First-principles data

Formula & Symmetry & Method & Computed band gap [eV] & expt. \\
\hline
Mo & Im-3m & PBEsol+DMFT & 0.0 & band gap = 0 eV (a metal, no gap) \\